{"formula": "SrTi3O4", "sg": "Immm", "xc": "r²SCAN+U", "net spin moment [μB/atom]": 0.00}
{"formula": "Be(SCN)2", "sg": "P3m1", "xc": "r²SCAN+rVV10", "net spin moment [μB/atom]": 0.00}
{"formula": "BaMg₂In₂N₄", "sg": "P6₃/mmc", "xc": "r2SCAN", "net spin moment [μB/atom]": 0.00}
{"formula": "Sc2ZrTaN5", "sg": "P63/mmc", "xc": "r2SCAN", "net spin moment [μB/atom]": 0.00}
{"formula": "AuScO", "sg": "R-3m", "xc": "r2SCAN", "net spin moment [μB/atom]": 0.00}
{"formula": "Bi₂IrO₇", "sg": "Imma", "xc": "r²SCAN+rVV10", "net spin moment [μB/atom]": 0.00}
{"formula": "Mn₄SiO₁₀", "sg": "P4₂/mnm", "xc": "r²SCAN+U", "net spin moment [μB/atom]": 0.00}
{"formula": "ordered Hg₀.₂Zn₀.₈Se", "sg": "P2₁", "xc": "r²SCAN+rVV10", "net spin moment [μB/atom]": 0.00}